Simulation summary

Task: estimate the r2SCAN+rVV10 result for tris(acetylacetonato)ruthenium adsorbed on a full inhibitor layer of bis(dimethylamino)dimethylsilane (bound by SiMe2(NMe2)2 + H* → SiC4H12N* + C2H7N; 2.1 per nm²), less one molecule per cell, on a-SiO2 (4.1 OH/nm²) (1.45 nm² surface unit cell) (remark: one patch of a glass that a learned potential made; the reference layer relaxed to a lower form; the slab has a lower form).
Answer: nearest-neighbor distance from the molecule's O to surface H 1.69 Å, z(Ru, precursor) − z(top heavy atom, undisturbed layer) -0.1 Å and Bader net charge of the adsorbate 0.03 e